crystal & system & method & remark & isotropic hyperfine constant a_iso of ¹³⁹La [MHz] & anisotropic ¹³⁹La hyperfine coupling constant b (A∥ = a + 2b) [MHz] \\
\hline
A-La2O3 & C-on-La substitution, charge +3, spin 1, about C1 symmetry, nucleus: La with 7 O at 2.32 to 2.70 Å, 2.7 Å from the atom with the most spin & r²SCAN on HSE06 geometries & a lower, rearranged state exists; not fully relaxed; the isotropic part lacks core polarization & -2.52 & 14.8 \\